crystal	case	theory	remark	quadrupole coupling C_Q of ¹⁷O [MHz]
amorphous gallium zinc oxide with an atomic Ga:Zn ratio of 1:1	O atom (bonded to 2 Ga and 1 Zn; 3.69 Å from the defect) at interstitial H (charge +1; as a hydroxyl; nearest metals Ga at 2.4 Å, Ga at 2.4 Å, Zn at 2.5 Å, Zn at 2.6 Å and Zn at 2.9 Å)	HSE06 on r2SCAN geometries	such values missed their lab check; a learned potential made the glass	6.35
amorphous indium gallium oxide with an atomic In:Ga ratio of 2:1	O atom (bonded to 1 In and 2 Ga; 3.75 Å from the defect) at an O vacancy (charge 0; the missing O was bonded to 2 In and 1 Ga; nearest metals Ga at 1.6 Å, In at 1.9 Å, In at 2.6 Å, Ga at 3.1 Å and In at 3.6 Å)	LAK on r2SCAN geometries	such values missed their lab check; a learned potential made the glass; the sign means little, as η is near 1	-4.17
amorphous In-Ga-Zn-O (In:Ga:Zn = 2:1:3)	O atom (bonded to 1 In, 1 Ga and 1 Zn; 3.18 Å from the defect) at interstitial H (charge +1; as a hydroxyl; nearest metals Zn at 2.4 Å, In at 2.7 Å, In at 2.7 Å, Zn at 2.9 Å and Zn at 3.0 Å)	HSE06 on r2SCAN geometries	such values missed their lab check; a learned potential made the glass	4.65
amorphous In-Ga-Zn-O (In:Ga:Zn = 1:4:1)	O atom (bonded to 2 In and 1 Ga; to 2 In, 1 Ga and 1 Zn without the defect; 2.64 Å from the defect) at an O vacancy holding one H (charge +1; as H on metal; the missing O was bonded to 1 In and 2 Ga; nearest metals Ga at 1.8 Å, Ga at 1.9 Å, In at 2.4 Å, Ga at 3.2 Å and Ga at 3.5 Å)	HSE06 on r2SCAN geometries	such values missed their lab check; a learned potential made the glass	5.01